Calculated properties

The (101) surface of Rb2TcCl2Br4 in I4/mmm (17.5 Å film) was studied in optB86b-vdW (remark: doubtful: it includes the strain energy of another functional's geometry), where its E_surf equals 0.2 J m⁻².
Within r2SCAN, LaZnGa3 in No. 11 is found to have a lowest zone-centre optic mode frequency (negative when imaginary) of 50.97 cm-1.
RhPt2Zn in No. 139 was studied in r2SCAN, where its magnetization M equals 0.3 μB per atom.
Within r²SCAN+rVV10, Zn3Sn5O8 in No. 99 is found to have a ΔE_f of -1.3 eV per atom.
A neutral H interstitial in Rb2MnF5 in No. 123 (vs. pure elements, 32 atoms/cell) was studied in PBEsol, where its ΔE_f equals 0.5 eV.
Within MVS, the VMo2 (001) surface in No. 139 (18.4 Å slab) is found to have a WF of 3.9 eV.
CaLaS2 in No. 123 was studied in PBEsol, where its average volume per atom equals 24 Å3/atom.
Within SevenNet-0 (machine-learned potential), Nb3VO8 in No. 12 is found to have an average volume per atom of 15 Å3/atom.
Experimentally, LiFeO2 (tetragonal, I41/amd) has an ordered moment of 4.5 μB (for Fe, 77 K). Within r2SCAN, LiFeO2 in Cmcm is found to have a max. atomic spin moment m_s of 4.093 μ_B.
Within LDA, AgRhAl4Cu4 in No. 83 is found to have an electronic DOS in a window of about ±0.4 eV centered on the Fermi energy of 0.228 states/eV per atom.
A Cr-on-Ti substitution (3-fold site) in titanium monoxide in No. 189 (1 in every 18 substituted) was studied in PBEsol (remark: doubtful: differences from other cells or methods may come from unequal k-meshes, smearings or other settings), where its max. atomic spin moment m_s equals 1.972 μ_B.
Within r2SCAN, a neutral vacant Sb site (site 1 of 3) in Ca2MgPd3Sb4 in No. 115 (calculated in a cell of 30 atoms) is found to have an average outward breathing displacement of the defect's nearest neighbours of 0.080 angstrom and a largest host-atom relaxation distance of 0.237 angstrom.
Within HSE06, the Co2SnGe (010) surface in No. 14 (9.4 Å slab) is found to have a theoretical electronic band gap of 0.0 eV.
the MgSe2 (010) surface in No. 12 (8.9 Å slab) was studied in PBEsol, where its E_surf equals 0.5 J m⁻².
K3H2F in Immm was studied in LDA (remark: doubtful: it includes the strain energy of another functional's geometry), where its ΔE_f equals -1.3 eV per atom.
Within r²SCAN+SOC, the LaTaSi3 (11-20) surface in No. 194 (12.4 Å slab) is found to have a WF of 4.4 eV.
An Ir-on-Hf substitution (13-fold site) in Hf5Te4 in No. 87 (1 in every 15 substituted) was studied in PBEsol, where its electronic DOS in a window of about ±0.4 eV centered on the Fermi energy equals 0.595 states/eV per atom.
Within r2SCAN, the (11-20) surface of Cu2FeAlO4 in P-3m1 (7.0 Å film) is found to have an electron affinity χ of 4.4 eV.
Sr2PdAg in No. 123 was studied in HISS, where its electronic DOS in a window of about ±0.4 eV centered on the Fermi energy equals 0.420 states/eV per atom.
Within LDA, a Cd-on-Y substitution in M-yttrium niobate (1 in every 4 substituted) (remark: doubtful: the moment doesn't fit the electron count, so bands are partly filled on this k-mesh) is found to have a net spin magnetic moment per cell of 0.688 μ_B and a max. atomic spin moment m_s of 0.037 μ_B.
Within PBEsol+SOC, Ca substituting for Ta (site 2 of 2) in SrTa4O11 in P6322 (1 in 8) is found to have a net spin magnetic moment per cell of 2.973 μ_B, a max. atomic spin moment m_s of 0.402 μ_B and a magnitude of the largest atomic orbital magnetic moment of 0.006 μ_B.
Within PBEsol, the Heusler ScPd2Al (110) surface in No. 225 (8.9 Å slab) is found to have a WF of 4.0 eV.
A neutral vacant Mo site in Mo3S3I in No. 148 (vs. pure elements, 28 atoms/cell) was studied in vdW-DF-C09 (remark: doubtful: it includes the strain energy of another functional's geometry), where its ΔE_f equals 2.5 eV.
A neutral vacant N site in Zr5Ge3N in No. 193 (calculated in a cell of 36 atoms) was studied in r2SCAN, where its average outward breathing displacement of the defect's nearest neighbours equals 0.086 angstrom and its largest host-atom relaxation distance equals 0.087 angstrom.
TiV5Co5Ir in Cm was studied in HSE06, where its magnetization M equals 0.9 μB per atom.
Within r2SCAN, YAgPb2S4 in P2/m (remark: doubtful) is found to have a hole effective mass m_h* harmonically averaged over directions of 0.433 m₀.
Within r2SCAN, a thin film exposing the (100) face of Ti2Al3 (t_film ≈ 8 Å, surface ∥ parent {110}_cubic, outermost Al → Mg) is found to have an electronic DOS in a window of about ±0.2 eV centered on the Fermi energy of 0.946 states/eV per atom.
Within TM, Zr4GaCo in No. 97 is found to have an average volume per atom of 19 Å3/atom.
Within LDA, CuF3 in C2/m is found to have a max. atomic spin moment m_s of 1.082 μ_B.
A neutral vacant Zr site in ZrAsS in No. 12 (calculated in a cell of 30 atoms) was studied in r2SCAN, where its electronic DOS in a window of about ±0.4 eV centered on the Fermi energy equals 0.260 states/eV per atom.
Ga5P4Sb in No. 82 was studied in r²SCAN+D3(BJ), where its hole effective mass m_h* harmonically averaged over directions equals 0.202 m₀.
the RhNiP (10-10) surface in No. 189 (15.3 Å slab) was studied in HSE06 (remark: doubtful: it includes the strain energy of another functional's geometry), where its E_surf equals 1.8 J m⁻².